- clean Pt(111), C atom (bonded to O and 2 C) of intact adsorbed acetylacetone (enol), at a coverage of 0.94/nm²: r2SCAN on r2SCAN+rVV10 geometries ground-state partial charge on C from Bader analysis 0.60 e, atoms-in-molecules (AIM) charge on C with the core vacancy present and its charge counted -0.48 e, extra electrons in the adsorbate's Bader volumes with the core hole relative to the ground state (overestimate of charge transfer) 0.93
- F/a-Al2O3 at 7.2 F atoms nm⁻², C atom (bonded to 2 O) of intact adsorbed CO2, at a coverage of 0.90/nm²: r2SCAN on r2SCAN+rVV10 geometries (remark: one small patch, and a learned potential made the glass; the surface is metastable, as it has a lower form; less sure, as electrons probably drifted into a level that the hole pulls down) atoms-in-molecules (AIM) charge on C with the core vacancy present and its charge counted 1.16 e, extra electrons in the adsorbate's Bader volumes with the core hole relative to the ground state (overestimate of charge transfer) 0.27
- clean Ir(111), C atom (bonded to 3 H and C; one of 6 alike) of intact adsorbed W(NtBu)2(NMe2)2, at a coverage of 0.63/nm²: r2SCAN on r2SCAN+rVV10 geometries ground-state partial charge on C from Bader analysis 0.07 e, spread of the C 1s initial-state shifts across like atoms (highest minus lowest) 0.33 eV
- La2O3(0001) (hexagonal, hydroxylated, 10.0 OH/nm²), C atom (in C6H6N; bonded to H and 2 C; one of 5 alike) of the adsorbed product of the step OH* + aniline → NHPh* + H2O, at a coverage of 0.83/nm²: r2SCAN on r2SCAN+rVV10 geometries (remark: one of several forms of this termination; the surface is metastable, as it has a lower form; the product may have lower forms) ground-state partial charge on C from Bader analysis -0.06 e, spread of the C 1s initial-state shifts across like atoms (highest minus lowest) 0.42 eV
- clean InAs(110), C atom (in C2H6N; bonded to 3 H and N; one of 2 alike) of the adsorbed product of the step Hf(NMe2)4 → Hf(NMe2)3* + NMe2*, at a coverage of 0.64/nm²: r2SCAN on r2SCAN+rVV10 geometries (remark: the product may have lower forms) ground-state partial charge on C from Bader analysis 0.42 e, atoms-in-molecules (AIM) charge on C with the core vacancy present and its charge counted -0.75 e, extra electrons in the adsorbate's Bader volumes with the core hole relative to the ground state (overestimate of charge transfer) 0.21
- NiSi(010) (clean surface, Pnma indexing, b = shortest axis), C atom (bonded to H, 2 C and Hf; one of 5 alike) of intact adsorbed HfCp(NMe2)3, at a coverage of 0.44/nm²: r2SCAN on r2SCAN+rVV10 geometries (remark: the thin slab distorts; the surface is metastable, as it has a lower form) ground-state partial charge on C from Bader analysis -0.17 e, spread of the C 1s initial-state shifts across like atoms (highest minus lowest) 0.13 eV
- clean cubic TaN(100) in a distorted geometry, C atom (in C12H30N4W; bonded to N and 3 C; one of 2 alike) of reacted W(NtBu)2(NMe2)2 (split into C10H24N3W (on N and Ta) and C2H6N (on Ta)), at a coverage of 0.65/nm²: r2SCAN on r2SCAN+rVV10 geometries (remark: the thin slab distorts; the surface is metastable, as it has a lower form; other products may be lower) ground-state partial charge on C from Bader analysis 0.42 e, spread of the C 1s initial-state shifts across like atoms (highest minus lowest) 0.06 eV
- (101) face of alpha-cristobalite SiO2 carrying 4.9 hydroxyls per square nanometre as single silanols, C atom (in C4H10O2Sb; bonded to 3 H and C; one of 2 alike) of the adsorbed product of the step O-H* + Sb(OEt)3 → O-Sb(OEt)2* + EtOH, at a coverage of 0.61/nm²: r2SCAN on r2SCAN+rVV10 geometries (remark: the product may have lower forms) ground-state partial charge on C from Bader analysis -0.02 e, spread of the C 1s initial-state shifts across like atoms (highest minus lowest) 0.31 eV
- hydroxylated monoclinic HfO2(-111), with 2.3 terminal OH and 2.3 bridging OH per nm², C atom (in C8H19HfO3; bonded to O and 3 C; one of 2 alike) of the adsorbed product of the step O-Hf(OtBu)3* + H2O → O-Hf(OH)(OtBu)2* + tBuOH (earlier: Hf(OtBu)4 binds at O-H and loses OtBu as tBuOH), coverage 0.76 per nm²: r2SCAN on r2SCAN+rVV10 geometries (remark: the product may have lower forms) ground-state partial charge on C from Bader analysis 0.59 e, atoms-in-molecules (AIM) charge on C with the core vacancy present and its charge counted -0.51 e, extra electrons in the adsorbate's Bader volumes with the core hole relative to the ground state (overestimate of charge transfer) 0.14, spread of the C 1s initial-state shifts across like atoms (highest minus lowest) 0.26 eV
- a-Si3N4 with 4.3 NH2/nm² and 4.3 NH/nm², C atom (in a molecule with no bond to the surface; bonded to N and 2 C) of intact adsorbed aniline, at a coverage of 0.86/nm²: r2SCAN on r2SCAN+rVV10 geometries (remark: one small patch, and a learned potential made the glass; the surface is metastable, as it has a lower form) ground-state partial charge on C from Bader analysis 0.47 e, atoms-in-molecules (AIM) charge on C with the core vacancy present and its charge counted -0.82 e, extra electrons in the adsorbate's Bader volumes with the core hole relative to the ground state (overestimate of charge transfer) 0.10
- fluorinated bixbyite In2O3(111), with 3.4 bridging F per nm², C atom (in C5H7O2; bonded to O and 2 C; one of 2 alike) of reacted acetylacetone (enol) (split into C5H7O2 (on In) and H (on O)), coverage 0.56 per nm²: r2SCAN on r2SCAN+rVV10 geometries (remark: other products may be lower) ground-state partial charge on C from Bader analysis 0.72 e, atoms-in-molecules (AIM) charge on C with the core vacancy present and its charge counted -0.37 e, extra electrons in the adsorbate's Bader volumes with the core hole relative to the ground state (overestimate of charge transfer) 0.20, spread of the C 1s initial-state shifts across like atoms (highest minus lowest) 0.08 eV
- hydroxylated rutile SnO2(110) (OH_t 4.7 nm⁻², OH_br 4.7 nm⁻²), C atom (in C2H6In; bonded to 3 H and In; one of 2 alike) of the adsorbed product of the step O-H* + InMe3 → O-InMe2* + CH4, at a coverage of 0.78/nm²: r2SCAN on r2SCAN+rVV10 geometries (remark: the product may have lower forms) ground-state partial charge on C from Bader analysis -0.43 e, atoms-in-molecules (AIM) charge on C with the core vacancy present and its charge counted -1.23 e, extra electrons in the adsorbate's Bader volumes with the core hole relative to the ground state (overestimate of charge transfer) 0.14, spread of the C 1s initial-state shifts across like atoms (highest minus lowest) 0.11 eV
- Si(100)-(2×1), with one OH and one H on each dimer, and every OH on the same side of the row, C atom (bonded to 3 H and N; one of 6 alike) of intact adsorbed Al(NMe2)3, coverage 0.85 per nm²: r2SCAN on r2SCAN+rVV10 geometries (remark: the surface is metastable, as it has a lower form; at best metastable, as a reacted form is lower) ground-state partial charge on C from Bader analysis 0.40 e, atoms-in-molecules (AIM) charge on C with the core vacancy present and its charge counted -0.76 e, extra electrons in the adsorbate's Bader volumes with the core hole relative to the ground state (overestimate of charge transfer) 0.09, spread of the C 1s initial-state shifts across like atoms (highest minus lowest) 0.41 eV
- hydroxylated monoclinic ZrO2(-111), with 4.5 bridging OH per nm², C atom (bonded to 3 H and N; one of 6 alike) of intact adsorbed ZrCp(NMe2)3, coverage 0.75 per nm²: r2SCAN on r2SCAN+rVV10 geometries (remark: partly dissociated, with a bond stretched by over 18%; a bond of the surface opens) ground-state partial charge on C from Bader analysis 0.29 e, atoms-in-molecules (AIM) charge on C with the core vacancy present and its charge counted -0.82 e, extra electrons in the adsorbate's Bader volumes with the core hole relative to the ground state (overestimate of charge transfer) 0.14, spread of the C 1s initial-state shifts across like atoms (highest minus lowest) 0.43 eV
- 4H-SiC (space group P63mc), Be on Si's site next to Cl on C's site, 4H polytype, charge +1, on the C site with 4 Si at 1.89 Å and the Si site with 4 C at 1.89 to 1.90 Å, atom: C with 1 Be at 1.80 Å and 3 Si at 1.85 Å, 1.8 Å from the defect: DFT-r2SCAN ground-state q_Bader(C) -2.76 e, shift in the QTAIM atomic charge of C from its value in the defect-free crystal -0.03 e
- clean Mo(110), C atom (bonded to H and 2 C, and to Mo of the surface; C-C 1.46 to 1.47 Å, C-surface Mo 2.45 Å) of intact adsorbed (benzene)(1,3-cyclohexadiene)ruthenium, at a coverage of 0.89/nm²: r2SCAN on r2SCAN+rVV10 geometries (remark: partly dissociated, with a bond stretched by over 18%) ground-state partial charge on C from Bader analysis -0.27 e, atoms-in-molecules (AIM) charge on C with the core vacancy present and its charge counted -1.22 e, extra electrons in the adsorbate's Bader volumes with the core hole relative to the ground state (overestimate of charge transfer) 0.87